First-principles data

| formula | case | functional | remark | tr(ε^S)/3 (static, relative) | ε⊥ at constant strain (long axis ∥ film normal, twofold axis in the film plane) | direction-averaged optical permittivity | lowest principal static dielectric constant at constant strain | middle eigenvalue of the static dielectric tensor at fixed strain | highest principal component of the static clamped-strain permittivity |
|---|---|---|---|---|---|---|---|---|---|
| monoclinic P21/c HfO2 doped with 12.5% Ce on the cation sites | εxx = εyy = -2% referred to the polar phase's (001) plane, this phase's own lowest-energy orientation, one SQS realization, Hf28Ce4O64 | r²SCAN+rVV10 | not checked against measurements; the monoclinic phase is strongly distorted | 19.9 | 17.7 | 4.84 | 17.3 | 18.7 | 23.7 |